First-principles data

Task: estimate the DFT (PBE) result for Bi2Li3Na3(11-20) [P-6m2] (7.8 Å thin film).
Answer: average distance from each atom to its closest neighbor 2.925 Å, film thickness t from the outermost nuclear positions 5.769 Å and minimum atomic pair distance r_min 2.764 Å